Calculated properties

compound & case & theory & QTAIM charge of the B solute [e] & Voronoi cell volume of the B solute [Å^3] \\
\hline
B in an interstitial site at the (110) twin boundary of MnP-structured NiSi & lowest-energy site, one solute atom per 0.68 nm² & DFT (r2SCAN) & -1.62 & 9.9 \\